Compound & Space group & System & Functional & Remark & Result \\
\hline
Al-terminated Ni2Al3(10-11) with an adlayer of H atoms & - & surface cell area 1.21 nm² & optB88-vdW//rev-vdW-DF2 & not checked against measurements & mean energy of formation per adsorbate from H2(g) at 0.8 per nm² -0.47 eV; mean energy of formation per adsorbate from H2(g) at 4.1 per nm² -0.37 eV; mean energy of formation per adsorbate from H2(g) at 10.8 per nm² -0.22 eV; mean energy of formation per adsorbate from H2(g) at 12.4 per nm² -0.21 eV \\
amorphous InGaO_x (In/Ga = 1/5) & - & Ga atom (bonded to 5 O at 1.91 to 2.00 Å), defect-free, melt-quenched sample 6 & HSE06 on r²SCAN geometries & such values missed their lab check; a learned potential made the glass & quadrupole interaction constant C_Q of the ⁷¹Ga nucleus 15.1 MHz \\
NiGe & Pnma, orthorhombic & structure type MnP, b < a < c, shear plane (010), shear direction [001], all other σij = 0 & r2SCAN & - & bond length d of the most stretched Ni–Ni pair at a shear strain of 9.6% 3.145 Å; bond length d of the most stretched Ni–Ni pair at a shear strain of 10.5% 3.199 Å \\
wurtzite GaN & P63mc, hexagonal & Ge_Ga-Mn_Ga associate, charge 0, spin 5/2, about C1 symmetry, nucleus: Ga with 4 N at 1.89 to 2.01 Å, 3.18 Å from the atom with the most spin & PBEsol on HSE06 geometries & the isotropic part lacks core polarization & isotropic hyperfine parameter a(⁶⁹Ga) 13.9 MHz; anisotropic part (A∥ − a_iso)/2 of the ⁶⁹Ga hyperfine interaction 0.58 MHz \\